Computed values

- AuIn4Ni7 (P2/m): r2SCAN meta-GGA density of states within about 0.4 eV of the Fermi energy 0.666 states/eV per atom
- KO8Ru4 (I4/m), ε_[001] = -0.5%, uniaxial: DFT (PBE) density of states within about 0.4 eV of the Fermi energy 0.707 states/eV per atom, strain-induced change in total energy 0.379 meV atom⁻¹, uniaxial tensile stress (negative in compression) -1.613 GPa
- C3Mo2Ti (P-6m2): DFT (PBEsol) density of states within about 0.4 eV of the Fermi energy 0.453 states/eV per atom
- S4Se4VW3 (P-6m2): DFT-LDA density of states within about 0.4 eV of the Fermi energy 0.247 states/eV per atom, maximum site-projected spin moment 0.031 Bohr magnetons
- Si11C (Pm): r2SCAN meta-GGA density of states within about 0.4 eV of the Fermi energy 0.044 states/eV per atom
- Al5Mo3Ru3 (Cm), +2.4% (001) biaxial strain, out-of-plane dimension fixed: DFT (PBEsol) density of states within about 0.4 eV of the Fermi energy 0.761 states/eV per atom, strain-induced change in total energy 17.89 meV atom⁻¹, mean in-plane stress σ∥ (positive = tensile) 7.774 GPa
- SnTe4Ti (Imma): DFT (PBEsol) density of states within about 0.4 eV of the Fermi energy 0.600 states/eV per atom
- MnFePtNi9 (P4mm): DFT (PBE) density of states within about 0.4 eV of the Fermi energy 1.113 states/eV per atom, spin polarization near EF -33.59 %, maximum site-projected spin moment 3.097 Bohr magnetons
- TaMo3S8 (P-6m2): rev-vdW-DF2 density of states within about 0.4 eV of the Fermi energy 0.187 states/eV per atom
- Mo3ReS8 (P-6m2), -2.4% biaxial strain in the (0001) plane: r2SCAN+D3(BJ) density of states within about 0.4 eV of the Fermi energy 0.228 states/eV per atom, strain-induced change in total energy 13.63 meV atom⁻¹, mean in-plane stress σ∥ (positive = tensile) -5.301 GPa
- S10Ta3V (Pmm2): DFT (PBE) density of states within about 0.4 eV of the Fermi energy 0.461 states/eV per atom
- HfMo2ReS8 (P3m1), ε_[0001] = -4.5%, uniaxial: DFT-LDA density of states within about 0.4 eV of the Fermi energy 0.289 states/eV per atom, maximum site-projected spin moment 0.000 Bohr magnetons
- O4RuTa (P2_1/c), ε_[001] = +3.6%, uniaxial: DFT-LDA (remark: doubtful) density of states within about 0.4 eV of the Fermi energy 0.575 states/eV per atom
- Ag2Se (silver(I) selenide) (Cmce): DFT (PBE) (remark: doubtful: it relaxed to a cell whose proportions differ from the given one's by over 8%) density of states within about 0.4 eV of the Fermi energy 0.097 states/eV per atom, Hill shear modulus 8.05 GPa, Young's modulus E in the Hill approximation 23.05 GPa, relative energy E_rel (reference: Cmcm structure) 31.56 meV atom⁻¹, ν_VRH 0.432, polycrystalline longitudinal sound velocity 2.969 km s⁻¹
- CrN2Ta (P4/mmm), in the ferromagnetic phase: DFT (PBEsol) density of states within about 0.4 eV of the Fermi energy 0.430 states/eV per atom, spin polarization near EF 9.90 %, maximum site-projected spin moment 2.316 Bohr magnetons
- As3B5GaP3 (P3m1), ε_[0001] = +1.5%, uniaxial: WC density of states within about 0.4 eV of the Fermi energy 0.193 states/eV per atom
- C5Si3Ti3 (Cm): r2SCAN+rVV10 density of states within about 0.4 eV of the Fermi energy 0.220 states/eV per atom
- CoPt3Si8 (Cmmm): DFT (PBE) density of states within about 0.4 eV of the Fermi energy 0.203 states/eV per atom
- Au4BiIn7 (Amm2), +2.4% (100) biaxial strain, out-of-plane dimension fixed: DFT (PBE) density of states within about 0.4 eV of the Fermi energy 0.375 states/eV per atom, mean in-plane stress σ∥ (positive = tensile) 2.580 GPa
- NbNiO4 (P2/c), in the unit cell of FeNbO4: DFT (PBEsol) density of states within about 0.4 eV of the Fermi energy 0.410 states/eV per atom, spin polarization near EF 59.14 %, maximum site-projected spin moment 0.769 Bohr magnetons
- MoGeSi (Pnma): r2SCAN meta-GGA density of states within about 0.4 eV of the Fermi energy 0.100 states/eV per atom
- Ta3NbC4 (P2/c): AM05 density of states within about 0.4 eV of the Fermi energy 0.317 states/eV per atom, relative energy E_rel (reference: I4/mmm ordering) -1.836 meV atom⁻¹
- CrSSe (P3m1), +1% equibiaxial strain in (0001): DFT (PBEsol) density of states within about 0.4 eV of the Fermi energy 0.570 states/eV per atom, spin polarization near EF 73.53 %, maximum site-projected spin moment 2.571 Bohr magnetons
- SSeTa (P2/m): PBE+D3(BJ) density of states within about 0.4 eV of the Fermi energy 0.448 states/eV per atom, relative energy E_rel (reference: R3m ordering) -4.145 meV atom⁻¹